Computed values

| Compound | Symmetry | System | Method | Lowest zone-center optical phonon frequency (negative if imaginary) [cm^-1] |
|---|---|---|---|---|
| magnesium lanthanum zirconium oxide (MgLa2ZrO6) | R-3 | cell parameters taken from MgLa2TiO6 | DFT-HSE06 | -62.71 |